vdW-DF2 gives ordered InTa$_{0.5}$Nb$_{0.5}$O$_4$ [P2, #3] ((010) plane strained biaxially by +1.5%) a calculated E$_g$ of 3.2 eV.

HSE06+D3(BJ) predicts that triclinic ordered HfSnTe1.5S2.5 [P1, no. 1] has a calculated E$_g$ of 0.2 eV.

PBEsol+DMFT predicts that Ta6MoW3 [Amm2] has a calculated E$_g$ of 0.0 eV.

HSE06 gives ordered CsSnP$_{0.5}$Sb$_{0.5}$ [P3m1, #156] a calculated E$_g$ of 0.6 eV.

HSE06 predicts that AgMn$_2$InTe$_4$ [I$\bar{4}$2m, #121] ((001) plane strained biaxially by -1.5%) has a calculated E$_g$ of 2.1 eV.

HSE06 gives ordered Na$_{0.5}$Li$_{0.5}$CaSb$_{0.25}$As$_{0.25}$P$_{0.5}$ [Pm, #6] a calculated E$_g$ of 2.0 eV.

GW (G₀W₀@r2SCAN) gives CsLiMnTe2 [I-4m2] (remark: not the ground state) a calculated E$_g$ of 3.0 eV.

HSEsol predicts that Rh$_5$Cd [P4/mmm, #123] (uniaxially strained by +1.2% along [110]) has a calculated E$_g$ of 0.0 eV.

mBJ gives TaNbCuAl$_3$ [R3m, #160] a calculated E$_g$ of 0.0 eV.

PBE0 gives In$_2$NP [P3m1, #156] (under 0.5 GPa) a calculated E$_g$ of 0.4 eV.

OFR2 gives SrAg$_2$SiSSe$_3$ [P1, #1] a calculated E$_g$ of 0.4 eV.

GW (G₀W₀@r2SCAN) predicts that Al$_3$BP$_4$ [R3m, #160] has a calculated E$_g$ of 2.1 eV.

HSEsol gives ordered Ti$_3$Al$_{0.5}$Ga$_{0.5}$C [Fm$\bar{3}$m, #225] a calculated E$_g$ of 0.0 eV.

ωB97X gives Cs2Au2HfSe3S [P1] (on the lattice of Cs2Ag2HfSe3S) a calculated E$_g$ of 6.1 eV.

PBEsol predicts that Al$_2$B [P6$_3$/mmc, #194] has a calculated E$_g$ of 0.0 eV.

r2SCAN gives β-Sn [I41/amd] (+1.5% uniaxial strain along [100]) a calculated E$_g$ of 0.0 eV. Experimentally, unstrained Sn (I41/amd) has a band gap of 0 eV (a metal, no gap).

CAM-B3LYP gives SrBi2O4 [R-3m] (+4.5% uniaxial strain along [11-20], other dimensions held) a calculated E$_g$ of 5.8 eV.

SCAN+rVV10 predicts that Al3GaO4 [P1] (+2.4% uniaxial strain along [001]) has a calculated E$_g$ of 2.7 eV.

HSE06 predicts that CdZn$_2$S$_2$Se [I$\bar{4}$m2, #119] has a calculated E$_g$ of 2.4 eV.

rMS-RPBEl predicts that V$_5$Al [Cmmm, #65] (under 10 GPa) has a calculated E$_g$ of 0.0 eV.

MN12-SX gives MgAl$_2$O$_4$ [Imma, #74] (constrained to the MgGa$_2$O$_4$ lattice) a calculated E$_g$ of 6.2 eV.

HSE06 predicts that Lu$_3$CuO$_6$ [P$\bar{1}$, #2] (uniaxially strained by +3% along [100]) has a calculated E$_g$ of 2.0 eV.

HISS predicts that NaLiCoSnO$_4$ [P2/m, #10] has a calculated E$_g$ of 4.0 eV.

rSCAN predicts that ordered Hf$_{0.5}$Ti$_{0.5}$Ru [Fm$\bar{3}$m, #225] ((001) plane strained biaxially by +1.2%) has a calculated E$_g$ of 0.0 eV.